Calculated properties

r2SCAN+rVV10 run on amorphous HfO2 with 6.7 OH per nm², carrying the product of O-H* + MoO2Cl2 → O-MoO2Cl* + HCl, H2 adsorbed, 1.19 nm² cell (remark: one patch of a glass that a learned potential made) finished: shortest hydrogen–hafnium distance, from the molecule to the surface = 3.17 angstrom, net Bader charge on the adsorbed molecule = 0.00 e